Computed values

| crystal | space group | system | theory | remark | result |
|---|---|---|---|---|---|
| Co24Pt5 | I-43m | interstitial O | r2SCAN | - | binding energy of one added O atom 0.81 eV; volume that one added O atom takes up 8.5 Å³; change of the cell's net moment with one O atom added 1.05 μB |
| Ga3Au3Ca | P21/m, #11 | oxygen interstitial (O_i) | r2SCAN | with the framework broken | binding energy of one added O atom 2.30 eV |
| Ti4Ga2AlGe5 | I-4m2 | interstitial O | r2SCAN | - | binding energy of one added O atom 2.37 eV; volume that one added O atom takes up 10.4 Å³; change of the cell's net moment with one O atom added 0.00 μB |
| GaTa4C2 | Cmcm, #63 | oxygen interstitial (O_i) | r2SCAN | - | binding energy of one added O atom 1.69 eV; volume that one added O atom takes up 8.7 Å³; change of the cell's net moment with one O atom added 0.00 μB |
| Ti3N2 | R-3c, #167 | oxygen interstitial (O_i) | r2SCAN | with one N atom pushed out of its site, with the framework broken | binding energy of one added O atom 4.74 eV |
| Ta4N5 | I4/m, #87 | oxygen interstitial (O_i) | r2SCAN | - | binding energy of one added O atom -0.54 eV; volume that one added O atom takes up 8.4 Å³; change of the cell's net moment with one O atom added 0.00 μB |
| Al2Pd5Si | Pbam, #55 | oxygen interstitial (O_i) | LDA | - | binding energy of one added O atom 1.48 eV; volume that one added O atom takes up 9.9 Å³; change of the cell's net moment with one O atom added 0.00 μB |
| Ta2GaC MAX phase | P63/mmc | interstitial O | r2SCAN | - | binding energy of one added O atom 2.72 eV; volume that one added O atom takes up 5.0 Å³; change of the cell's net moment with one O atom added 0.00 μB |
| Sn2GeSi | I-42d, #122 | oxygen interstitial (O_i) | r2SCAN | with the framework broken | binding energy of one added O atom 2.38 eV |
| V3N2 | R-3c, #167 | oxygen interstitial (O_i) | r2SCAN | - | binding energy of one added O atom 2.33 eV; volume that one added O atom takes up 3.5 Å³; change of the cell's net moment with one O atom added 0.00 μB |
| MgZn4Te5 | P3m1 | interstitial O | r²SCAN+rVV10 | - | binding energy of one added O atom 1.39 eV; volume that one added O atom takes up 1.3 Å³; change of the cell's net moment with one O atom added 0.00 μB |
| AgCu7 | Pmmm, #47 | oxygen interstitial (O_i) | BEEF-vdW | - | binding energy of one added O atom 0.26 eV; volume that one added O atom takes up 11.6 Å³; change of the cell's net moment with one O atom added 0.00 μB |
| In2Se2S | I41md | interstitial O | r²SCAN+rVV10 | - | binding energy of one added O atom 0.76 eV; volume that one added O atom takes up -22.8 Å³; change of the cell's net moment with one O atom added 0.00 μB |
| In5Pd3Ba2 | Ibam, #72 | oxygen interstitial (O_i) | r2SCAN | - | binding energy of one added O atom 2.74 eV; volume that one added O atom takes up 10.2 Å³; change of the cell's net moment with one O atom added 0.00 μB |
| Pt3NiSi4 | P21/m, #11 | oxygen interstitial (O_i) | r2SCAN | - | binding energy of one added O atom 1.28 eV; volume that one added O atom takes up 12.3 Å³; change of the cell's net moment with one O atom added 0.00 μB |
| GaV3C2 | P63/mmc, #194 | oxygen interstitial (O_i) | PBEsol | - | binding energy of one added O atom 1.55 eV; volume that one added O atom takes up 5.9 Å³; change of the cell's net moment with one O atom added 0.00 μB |